According to r2SCAN+U, Li₄Fe₂Ti₃V₃O₁₆ in P1 has a shortest Li–O distance of 1.75 Å, a shortest V–O distance of 1.86 Å, a shortest Ti–O distance of 1.90 Å and a shortest Fe–O distance of 2.00 Å.

According to r2SCAN+U+rVV10, Fe₂InCl₈ (iron indium chloride) in Cm has a shortest Fe–Cl distance of 2.14 Å and a shortest In–Cl distance of 2.46 Å.

At the r2SCAN level, Hf₂ZrCo₂Pd₂As₄ in Pm shows a shortest Co–As distance of 2.30 Å, a shortest Pd–As distance of 2.48 Å, a shortest Hf–As distance of 2.64 Å and a shortest Zr–As distance of 2.72 Å.

At the r2SCAN level, Na2S2O6·2H2O in Pnma shows a shortest H–O distance of 0.97 Å, a shortest S–O distance of 1.46 Å and a shortest Na–O distance of 2.33 Å.